Computed values

MoVTiHfO8 [P2, #3] / DFT (PBE) (remark: doubtful: the cell and its end members may not have kept one structure) / excess enthalpy over a mechanical mixture of P2 HfTiV2O8 and P2 HfTiMo2O8: -18.42 meV per atom